Simulation summary

We ran r²SCAN+rVV10 on MgSi2B2 [P-3m1] and found that its shear modulus G is 52 GPa and its Young's modulus of elasticity is 133 GPa.
When CuBe2BSe4 [I-42m] is calculated with HSE06, the magnetic moment per atom is 0.00 μB/atom.
When Ti4La3Si2N11 [P4bm] is calculated with revTPSS, the formation energy from the elements is -1.41 eV per atom.
We ran r²SCAN+rVV10 on Cd2SbAs(001) surface [Pca21] and found that its surface energy γ is 0.58 J/m2.
We ran MPB, on r²SCAN with the gap of HSE06 on orthorhombic ZnSiN2 and found that its short-wavelength limit of anomalous group-velocity dispersion in a waveguide is 528 nm.
When VNi7O8 [Fm-3m] is calculated with r²SCAN+U, the shear modulus G is 105 GPa and the Young's modulus of elasticity is 269 GPa.
We ran r2SCAN on Li6GeSbSe2 [I4/mmm] and found that its middle principal plasma frequency normalised by the highest is 1, its flat-surface absorptance averaged over the solar spectrum is 47 %, its luminous transmittance in daylight (10 nm film) is 76 %, its plasmonic quality factor −ε_1/ε_2 at 633 nm is 0.87, its spectral reflectance at 633 nm is 56 % and its polarised reflectance contrast ΔR at 633 nm is 53 points.
When Ni12LiO13 [R-3] is calculated with r2SCAN, the mean atomic volume is 8.9 Å3/atom.
When α-Hg2MoO4 [C2/c] is calculated with HSE06, the computed band gap is 2.66 eV.
When the (10-17) surface of (As2)(S6)2(As4O6)2 [R-3m] is calculated with r²SCAN+rVV10, the surface energy γ is 0.14 J/m2.
When Al17Ag12 [I-43m] is calculated with r2SCAN, the magnetic moment per atom is 0.00 μB/atom.
When Ga2LiCsS2Cl4 [P31] is calculated with HSE06, the mean atomic volume is 28.2 Å3/atom.